{"compound": "orthorhombic Ga3In2P4Sb", "space_group": "Imm2, #44", "system": "on the lattice of Ga3In2As4Sb", "method": "optB88-vdW", "calculated E_gap [eV]": 0.00}
{"compound": "tetragonal BInN2", "space_group": "P-4m2, #115", "method": "DFT-PBEsol", "E_form [eV/atom]": -0.12}
{"compound": "tetragonal Cu2Mo", "space_group": "I4/mmm, #139", "method": "BEEF-vdW", "K0 [GPa]": 164}
{"compound": "trigonal Be3CdSe6Zn2", "space_group": "P3m1, #156", "method": "OFR2", "mean atomic volume [Å3/atom]": 20.6}
{"compound": "orthorhombic CN2Ta3", "space_group": "Amm2, #38", "method": "optB86b-vdW", "E_form [eV/atom]": -1.03}
{"compound": "Sr2LaNi", "space_group": "P4mm", "system": "on the lattice of Ca2LaNi", "method": "HISS", "density of electronic states g(E) within roughly 0.2 eV on either side of the Fermi level [states/eV per atom]": 0.761, "mean Fermi speed [10⁵ m/s]": 3.037}
{"compound": "hexagonal GaNaSi", "space_group": "P63/mmc, #194", "method": "DFT (LDA)", "mean atomic volume [Å3/atom]": 21.4}
{"compound": "trigonal B3BiP2", "space_group": "P3m1, #156", "method": "HSEsol", "calculated E_gap [eV]": 0.00}
{"compound": "orthorhombic HgSe2Sn", "space_group": "Pmmn, #59", "method": "optPBE-vdW", "E_form [eV/atom]": -0.17}
{"compound": "rhombohedral Cu3Pt", "space_group": "R-3m, #166", "system": "on the lattice of Cu3Ni", "method": "DFT-PBEsol", "remark": "without LO-TO splitting", "highest Γ-point phonon frequency [1/cm]": 331}
{"compound": "SnSi7", "space_group": "Pmm2", "method": "PET-OMAD-S (machine-learned potential)", "θD^el [K]": 440.4}
{"compound": "monoclinic sulfur(IV) oxide", "space_group": "P21, #4", "method": "HSE06+D3", "calculated lowest direct bandgap [eV]": 4.938}
{"compound": "trigonal Ge2O6Ti", "space_group": "P-31m, #162", "system": "on the lattice of ZrGe2O6", "method": "HSE06+BSE", "EB of the lowest-lying direct exciton [eV]": 0.718, "E_opt (first bright exciton) [eV]": 3.082, "n(589 nm) with excitonic effects": 2.437}
{"compound": "cubic Mo6SiZn", "space_group": "Pm-3, #200", "method": "DFT-HSE06", "frequency of the lowest Γ-point optical mode (negative values denote imaginary frequencies) [1/cm]": 161.7}
{"compound": "Hf3VC4", "space_group": "I4/mmm", "method": "DFT (LDA)", "density of electronic states g(E) within roughly 0.2 eV on either side of the Fermi level [states/eV per atom]": 0.361}
{"compound": "orthorhombic GeHfNi", "space_group": "Pnma, #62", "system": "on the lattice of TiNiGe", "method": "DFT-PBEsol", "density of electronic states g(E) within roughly 0.4 eV on either side of the Fermi level [states/eV per atom]": 0.355}
{"compound": "tetragonal Mo2TaVW4", "space_group": "P-4m2, #115", "method": "DFT-PBEsol", "E_form [eV/atom]": -0.10}
{"compound": "Pd3FeCu2", "space_group": "P4/mmm", "method": "HSEsol", "calculated E_gap [eV]": 0.00}
{"compound": "trigonal S2Se4TaW2", "space_group": "P3m1, #156", "method": "DFT-r2SCAN", "remark": "doubtful: it includes the strain energy of another functional's geometry", "E_form [eV/atom]": -0.61}
{"compound": "tetragonal dimercury difluoride", "space_group": "I4/mmm, #139", "method": "vdW-DF3-opt2", "calculated E_gap [eV]": 1.60}
{"compound": "tetragonal Hf2NbSb", "space_group": "P4/mmm, #123", "method": "DFT-r2SCAN", "unit-cell parameter a [Å]": 3.636, "unit-cell parameter c [Å]": 6.239, "crystal density [g/cm^3]": 11.51, "⟨dNN⟩ [Å]": 2.999}
{"compound": "CuSiO3", "space_group": "Pmma", "method": "rev-vdW-DF2+U", "remark": "not the ground state", "magnetic moment per atom [μ_B/atom]": 0.20}
{"compound": "cubic Cu7Te", "space_group": "Fm-3m, #225", "method": "DFT (LDA)", "density of electronic states g(E) within roughly 0.2 eV on either side of the Fermi level [states/eV per atom]": 0.380}
{"compound": "tetragonal Ca2LiOSb", "space_group": "P4/mmm, #123", "method": "rMS-RPBEl", "electron effective mass m* [m_0]": 0.17}